Simulation summary

An ordered monolayer of the carboxylic acid C7HF5O2 (R-COOH → RCOO* + H*, R = pentafluorophenyl, H* on a surface anion) on pristine (110) surface of rutile TiO$_2$ (coverage 2.61 molecules nm⁻², 1 per surface cell) was studied in BEEF-vdW on rev-vdW-DF2 geometries (remark: this kind of calculation missed its lab check; sensitive to the slab's thickness; such changes were mostly too negative), where its coating-induced work function change Δφ from the vacuum level shift under flat-band conditions equals -0.52 eV.

gaseous VO(OiPr)3 (name: triisopropoxooxovanadium) was studied in G0W0@ωB97X-D3(BJ)//ωB97X-D3(BJ) (remark: not checked against measurements), where its vertical ionization energy from occupied level 1 (counted from the HOMO, degenerate levels as one) equals 9.8 eV, its vertical ionization energy from occupied level 2 (counted from the HOMO, degenerate levels as one) equals 10.3 eV, its vertical ionization energy from occupied level 3 (counted from the HOMO, degenerate levels as one) equals 10.8 eV, its vertical ionization energy from occupied level 4 (counted from the HOMO, degenerate levels as one) equals 11.2 eV, its vertical ionization energy from occupied level 5 (counted from the HOMO, degenerate levels as one) equals 12.4 eV and its vertical ionization energy from occupied level 6 (counted from the HOMO, degenerate levels as one) equals 12.8 eV.

An In atom (bonded to 6 O; 2.74 Å from the defect) at an O vacancy holding one H (charge +1; as H on metal; the missing O was bonded to 4 In; nearest metals In at 2.0 Å, In at 2.4 Å, In at 2.5 Å, In at 2.7 Å and Zn at 3.1 Å) in non-crystalline In-Zn oxide of metal composition In:Zn = 5:1 was studied in HSE06 on r²SCAN geometries (remark: such values missed their lab check, which had only other elements; a learned potential made the glass), where its ¹¹⁵In nuclear quadrupole coupling constant (C_Q) equals 275 MHz.

An O atom (bonded to 2 Ga and 1 Zn; to 3 Ga and 1 Zn without the defect; 1.68 Å from the defect) at an O vacancy with two H 2.2 and 4.7 Å away (charge +2; as one H on metal and a hydroxyl; the missing O was bonded to 2 In, 1 Ga and 1 Zn; the metals nearest to the vacant site are Zn at 2.0 Å, Ga at 2.1 Å, In at 2.5 Å, In at 2.9 Å and Ga at 3.2 Å) in amorphous In-Ga-Zn oxide (In:Ga:Zn = 1:2:1) was studied in HSE06 on r²SCAN geometries (remark: such values missed their lab check; a learned potential made the glass), where its ¹⁷O quadrupolar coupling constant C_Q equals 6.03 MHz.